| crystal | space group | functional | DOS at the Fermi level [per eV per atom] |
|---|---|---|---|
| tetragonal Sc₄FeIn₃ intermetallic | P4/mmm, tetragonal | DFT-r2SCAN | 0.55 |
| orthorhombic Mo₅NiRh₆ intermetallic | Immm, orthorhombic | DFT-r2SCAN | 0.64 |
| trigonal Pd₃CuAg₂ intermetallic | P3̄m1, trigonal | DFT-r2SCAN | 0.46 |
| orthorhombic rhodium indium phosphide Rh₂InP | Pmmn, orthorhombic | DFT-r2SCAN | 0.28 |
| orthorhombic calcium copper germanide Ca₃Cu₄Ge₄ | Immm, orthorhombic | DFT-r2SCAN | 0.44 |
| trigonal strontium gallium titanium oxide Sr₃GaTi₂O₉ | P3̄m1, trigonal | DFT-r2SCAN | 0.29 |
| cubic FeRuIrAl intermetallic | F4̄3m, cubic | DFT-r2SCAN | 0.42 |
| Ba2Pd4AgBi3 | P-4m2 | r²SCAN+rVV10 | 0.48 |
| hexagonal La₂Pt₃Zn₆ intermetallic | P6̄2m, hexagonal | DFT-r2SCAN | 0.43 |
| monoclinic cerium nickel boride Ce₂Ni₅B₄ | C2/m, monoclinic | DFT-r2SCAN | 0.69 |
| tetragonal strontium platinum tin germanide SrPtSnGe₂ | I4mm, tetragonal | DFT-r2SCAN | 0.34 |
| cubic sodium yttrium nickel hydride NaYNiH₆ | F4̄3m, cubic | DFT-r2SCAN | 0.046 |